First-principles data

When MgZn5Se3Te3 (P3m1) (+2.25% shear strain between [11-20] and [0001]) is calculated with DFT-PBEsol, the calculated E_g is 0.7 eV.
When Pb3HfTi2O9 (P-3m1) (-3% biaxial strain in the (10-10) plane, other dimensions held) is calculated with DFT-PBE, the calculated E_g is 2.0 eV.
We ran DFT (LDA) on Ti4AlC2As (P-6m2) and found that its calculated E_g is 0.0 eV.
When orthorhombic silicon dioxide (C2221, #20) (-1.5% biaxial strain in the (100) plane) is calculated with DFT-r2SCAN, the calculated E_g is 6.4 eV. Experiment gives unstrained SiO2 (hexagonal, P3121) a band gap of 8.9 eV (direct).